Computed values

When I-42m Cu₂ZnGeS₄(110) with a P3₁21 Te(10-10) overlayer is calculated with r2SCAN+rVV10, the interface separation energy is 0.45 J m⁻², the smallest cross-interface atomic separation is 2.50 angstrom and the interfacial dipole energy is -0.75 eV.